Calculated properties

h-tungsten trioxide (#191), [1$\bar{1}$00], [0001] shear strain component = +2.25% by GGA-PBEsol (remark: doubtful) => directional harmonic mean hole mass ⟨1/m$_{h}$*⟩⁻¹ 1.864 m0